## tetragonal BiNSr2Zn (P4/mmm, tetragonal)
r2SCAN results
reflectance (450 nm): 40 %
reflectance (550 nm): 34 %
reflectance (633 nm): 35 %
reflectance (650 nm): 36 %